Calculated properties

[HSE06 on r2SCAN geometries] Si (silicon) (space group Fd-3m, cubic), Hf replacing Si at the 90° Lomer dislocation, Burgers vector 1/2⟨110⟩, line along ⟨110⟩, glide plane (001), core structure: 5/7 ring, one defect per 15.4 Å of line (remark: not checked against measurements; the crystal between the cell's cores is strongly sheared): equilibrium charge state q at the dislocation core for EF = E_VBM + Eg/2 = 0.00 e, ground-state charge of the defect in bulk material away from the dislocation, EF at the middle of the band gap = 0.00 e